Computed values

At the a fit to the RPA's screening (on r2SCAN's bands) level, chalcopyrite AgAlS<sub>2</sub> shows an inverse range of the screening of 1.27 Å⁻¹.